{"formula": "Ca1 Rh2 V1", "sg": "P4/mmm, No. 123", "xc": "DFT (r2SCAN)", "C11 [GPa]": 208, "C12 [GPa]": 83.1, "C13 [GPa]": 80.8, "C33 [GPa]": 205, "C44 [GPa]": 46.4, "C66 [GPa]": 45.1}
{"formula": "Cs2 Mn1 Nb1 Se4", "sg": "Fddd, No. 70", "xc": "r2SCAN+rVV10", "electric field gradient (EFG) Vzz at selenium nuclei [×10²¹ V/m²]": 2.05, "(Vxx − Vyy)/Vzz at the Se site": 0.33}
{"formula": "O8 Pd1 Rb1 Ru2", "sg": "C2/m, No. 12", "xc": "DFT (r2SCAN)", "electron effective mass [mₑ]": 2.10}
{"formula": "RbRa2AtO6", "sg": "R-3", "xc": "hybrid DFT (HSE06)", "computed minimum direct energy gap [eV]": 3.33, "computed SOC-corrected band gap [eV]": 2.98, "computed lowest direct energy gap with spin–orbit effects [eV]": 3.38}
{"formula": "CdCl2-type NiO2", "xc": "r2SCAN+U+rVV10", "electric field gradient (EFG) Vzz at nickel nuclei [×10²¹ V/m²]": -2.00, "(Vxx − Vyy)/Vzz at the Ni site": 0.00, "magnitude of the Ni quadrupole coupling constant [MHz]": 7.83, "maximum nickel nuclear quadrupole resonance (NQR) frequency [MHz]": 3.92, "electric field gradient (EFG) Vzz at oxygen nuclei [×10²¹ V/m²]": -3.99, "(Vxx − Vyy)/Vzz at the O site": 0.00}
{"formula": "dittmarite-type KMnPO4·H2O", "xc": "r2SCAN+U", "Néel temperature [K]": 11, "mean-field estimate of the ordering temperature [K]": 30, "θCW [K]": -41, "magnon bandwidth [meV]": 3.3, "speed of the fastest magnons [km s⁻¹]": 1.2}
{"formula": "Mn5 Nb4 Ti1", "sg": "P4/mmm, No. 123", "xc": "DFT (r2SCAN)", "average imaginary part of the interband relative permittivity (800–2500 nm)": 19}
{"formula": "Bi1 P1 Pd3", "sg": "Imma, No. 74", "xc": "DFT (r2SCAN)", "volume per atom [Å3/atom]": 18.7}
{"formula": "HfPd9Sb2", "sg": "P4/mmm", "xc": "DFT (r2SCAN)", "volume per atom [Å3/atom]": 16.1}
{"formula": "Ag2BiCuF8", "sg": "P-1", "xc": "r2SCAN+U", "electric field gradient (EFG) Vzz at silver nuclei [×10²¹ V/m²]": 9.53, "(Vxx − Vyy)/Vzz at the Ag site": 0.30, "electric field gradient (EFG) Vzz at bismuth nuclei [×10²¹ V/m²]": 18.3, "(Vxx − Vyy)/Vzz at the Bi site": 0.83, "magnitude of the Bi quadrupole coupling constant [MHz]": 187, "maximum bismuth nuclear quadrupole resonance (NQR) frequency [MHz]": 29.3}
{"formula": "H5 K3 O14 P4", "sg": "C2/c, No. 15", "xc": "hybrid DFT (HSE06)", "computed bandgap [eV]": 7.35}
{"formula": "SrHf(BO3)2", "sg": "R-3", "xc": "DFT (r2SCAN)", "hole effective mass in the ab plane [mₑ]": 1.8, "c-axis hole effective mass [mₑ]": 4.2}